interstitial H in amorphous InGaZnO4, 168-atom sample no. 3
functional: HSE06 + transition-state theory with r2SCAN prefactors
remark: a learned potential made the glass; the activation energy is too high, to judge by measurements
activation energy of the defect's diffusivity at charge +1, 100 to 400 °C: 1.56 eV
Arrhenius pre-exponential of the diffusivity as log10(D$_{0}$ in cm²/s), q = +1, T = 100–400 °C: -1.3